First-principles data

r2SCAN+D4 gives the (11-20) surface of CdZn2S2Se in R3m (9.8 Å film) an ionization potential of 5.97 eV. r2SCAN+rVV10 gives a (0 1 0) slab of Y₆NiBr₁₀ in P1̄ (8.1 Å slab) an ionization potential of 4.04 eV. LDA gives the (001) surface of MnGeO3 in C2/c (5.2 Å film) (remark: not the ground state) an ionization potential of 5.03 eV. PBEsol gives a neutral O vacancy in a sheet of SrO4Cl2 (28-atom cell) (remark: doubtful) an ionization potential of 5.00 eV.